orthorhombic Mn(SO2)2(AsF6)2 [Fdd2, no. 43] was studied in r2SCAN+U and HSE06, where its electronic contribution to the dielectric constant equals 2.07, its lattice contribution to the permittivity ε_latt equals 2.34, its n equals 1.44, its birefringence equals 0.035, its reflectance in the transparent region below the gap equals 0.032 and its clamped-ion polarisability equals 19.3 Å³ per formula unit.

orthorhombic RbV(HPO3)2 [Cmc21, no. 36] was studied in r2SCAN+U and HSE06, where its electronic contribution to the dielectric constant equals 2.72, its lattice contribution to the permittivity ε_latt equals 3.60, its n equals 1.65, its birefringence equals 0.136, its reflectance in the transparent region below the gap equals 0.060 and its clamped-ion polarisability equals 13.8 Å³ per formula unit.

Within HSE, Ca2ZrO4 [Pbam] is found to have an electronic contribution to the dielectric constant of 3.60, a n of 1.90, a birefringence of 0.084, a reflectance in the transparent region below the gap of 0.096 and a clamped-ion polarisability of 10.3 Å³ per formula unit.

Tm2S3 [Ia-3] was studied in HSE, where its electronic contribution to the dielectric constant equals 5.21, its n equals 2.28, its birefringence equals 0.000, its reflectance in the transparent region below the gap equals 0.153 and its clamped-ion polarisability equals 17.0 Å³ per formula unit.

Within r²SCAN, monoclinic LiYO2 is found to have an electronic contribution to the dielectric constant of 3.46, a lattice contribution to the permittivity ε_latt of 8.65, a n of 1.86, a birefringence of 0.031, a reflectance in the transparent region below the gap of 0.090 and a clamped-ion polarisability of 5.57 Å³ per formula unit.

Within PBEsol+U, monoclinic Y5Ir2O12 [C2/m, no. 12] (remark: has imaginary modes) is found to have an electronic contribution to the dielectric constant of 21.8, a n of 4.66, a birefringence of 5.044, a reflectance in the transparent region below the gap of 0.419, a clamped-ion polarisability of 51.6 Å³ per formula unit and a highest polar LO phonon frequency of 683 cm^-1.

Within r²SCAN, trigonal KSc(SO4)2 [P-3m1, no. 164] (remark: has imaginary modes) is found to have an electronic contribution to the dielectric constant of 2.54, a n of 1.59, a birefringence of 0.043, a reflectance in the transparent region below the gap of 0.052, a clamped-ion polarisability of 14.5 Å³ per formula unit and a highest polar LO phonon frequency of 1308 cm^-1. Measurements on KSc(SO4)2 (phase not stated) find a refractive index of 1.528 (single crystal, at 589 nm, in the basal plane, crystals regarded as uniaxial positive).

tetragonal SrCa2F6 [I4/mmm, no. 139] was studied in HSE, where its electronic contribution to the dielectric constant equals 2.11, its n equals 1.45, its birefringence equals 0.002, its reflectance in the transparent region below the gap equals 0.034 and its clamped-ion polarisability equals 8.33 Å³ per formula unit.

Within r2SCAN and HSE06, orthorhombic Cu2In2O5 [Pna21, no. 33] is found to have an electronic contribution to the dielectric constant of 4.38, a lattice contribution to the permittivity ε_latt of 5.71, a n of 2.09, a birefringence of 0.118, a reflectance in the transparent region below the gap of 0.125 and a clamped-ion polarisability of 13.6 Å³ per formula unit.

trigonal K3V5O14 [P31m, no. 157] was studied in r²SCAN, where its electronic contribution to the dielectric constant equals 4.10, its lattice contribution to the permittivity ε_latt equals 13.6, its n equals 2.02, its birefringence equals 0.504, its reflectance in the transparent region below the gap equals 0.115 and its clamped-ion polarisability equals 39.7 Å³ per formula unit.

Within r²SCAN, Mg6Bi2AsN [Fm-3m] (remark: has imaginary modes) is found to have an electronic contribution to the dielectric constant of 15.6, a n of 3.95, a birefringence of 0.000, a reflectance in the transparent region below the gap of 0.355, a clamped-ion polarisability of 40.7 Å³ per formula unit and a highest polar LO phonon frequency of 526 cm^-1.

monoclinic KYbSiS4 [P21, no. 4] was studied in HSE, where its electronic contribution to the dielectric constant equals 4.17, its n equals 2.04, its birefringence equals 0.268, its reflectance in the transparent region below the gap equals 0.117 and its clamped-ion polarisability equals 21.2 Å³ per formula unit.